First-principles data

PBEsol on HSE06 geometries predicts that the P_Ge-v_Si complex in zinc-blende Si0.5Ge0.5 (an ordered alloy, charge 0, spin 1/2, about Cs symmetry) has a spin population summed over all Ge atoms of 0.62 electrons, a spin population summed over all P atoms of 0.01 electrons and a spin population summed over all Si atoms of 0.37 electrons.